Calculated properties

rev-vdW-DF2//r2SCAN+rVV10 gives the reaction Ga(py)* + pyridine(g) → Ga(py)2* (py = pyridine) at a top Ga atom (originally bonded to 5 F) on fivefold-coordinated site on GaF3(01-12) (periodic surface cell, 2.01 nm² in area) (remark: not checked against measurements; a state may be metastable) an energy of reaction for ligand uptake of 0.11 eV.
rev-vdW-DF2//r2SCAN+rVV10 gives the reaction Y(C2H5)* + F* + C2H6(g) → Y(C2H5)2* + HF(g) at a top Y atom (originally bonded to 8 F) on YF3 (010) (periodic surface cell, 1.66 nm² in area) (remark: not checked against measurements) an energy of reaction for ligand uptake of 2.97 eV.